compound & space group & system & functional & remark & surface energy σ [J/m^2] \\
\hline
ErCrCoSi2 & P4/nmm & (110) surface & r²SCAN & - & 1.9 \\
PdS₂O₇ & P-4n2, tetragonal & (201) surface plane & r2SCAN+rVV10 & perhaps lowered by a distortion & 0.4 \\
RuWO₄ & P-42₁m, tetragonal & (110) surface plane & r²SCAN & - & 1.2 \\
KCuHfS3 & Cmcm & (011) surface & r²SCAN & - & 0.5 \\
TaNbMn4Sn2 & P4/mmm & (001) surface & r²SCAN & - & 1.5 \\
CdZn2TeSe2 & Cc & (010) surface & r2SCAN+rVV10 & - & 0.4 \\
Fe₅AlB₂ & I4/mcm, tetragonal & (213) surface plane & r²SCAN & - & 2.3 \\
La₃MoO₆ & R-3, rhombohedral & (21-31) surface plane & r2SCAN+U & - & 1.0 \\